Task: estimate the DFT (r2SCAN) result for Fe2Ru9Pd [P4/mmm] (remark: doubtful).
Answer: total magnetic moment per atom 0.05 μ_B/atom

Task: estimate the DFT (r2SCAN) result for Pd6BiAs [R-3m] (under uniaxial strain of +0.75% in the [0001] direction).
Answer: volume per atom 16.5 Å³ per atom

Task: estimate the SevenNet-l3i5 (machine-learned potential) result for SrAg2BiF8 [P-1].
Answer: volume per atom 15.8 Å³ per atom

Q: What does hybrid DFT (HSE06) give for WOBr2I2 [P1] (remark: doubtful: it includes the strain energy of another functional's geometry)?
A: The E_form is -0.76 eV atom⁻¹.

Q: What does DFT (r2SCAN) give for ScGeIO6 [P312] (remark: doubtful: two programs disagree under PBEsol)?
A: The theoretical bandgap energy is 1.56 eV.

Task: estimate the hybrid DFT (HSE06) result for ordered Ga0.2Al0.8As0.8Sb0.2 [I-4m2].
Answer: theoretical bandgap energy 1.62 eV

Task: estimate the SG4 result for Sr2CoGe [R3m].
Answer: theoretical bandgap energy 0.00 eV

Task: estimate the DFT (LDA) result for Nb5MnIr4 [P4/mmm].
Answer: theoretical bandgap energy 0.00 eV

Task: estimate the DFT (PBEsol) result for Ge4RuCo4Ni [P4/mmm].
Answer: theoretical density 9.621 g cm⁻³, avg. NN distance r_NN 2.456 angstrom, a 2.947 angstrom, cell length c 13.63 angstrom and mean distance d_avg of the 14 nearest atoms from the Ge site 2.671 angstrom

Q: What does r2SCAN+rVV10 give for NiPtCu12 [P-1]?
A: The density of states within about 0.4 eV of the Fermi energy is 0.404 states/eV per atom.

Q: What does DFT (LDA) give for SrPd2Si2 [P4/nmm]?
A: The density of states within about 0.2 eV of the Fermi energy is 0.458 states/eV per atom.

Task: estimate the GLLB-SC result for 1T-hafnium(IV) selenide [P-3m1] (uniaxial [0001] strain of +3%, laterally clamped).
Answer: hole effective mass m_h* harmonically averaged over directions 0.300 m_e